CO2-III, 2 GPa
functional: rVV10
calculated E_g: 6.39 eV

FeCoSi in P63/mmc
functional: PBEsol+SOC
magnetic moment per atom: 0.71 μB/atom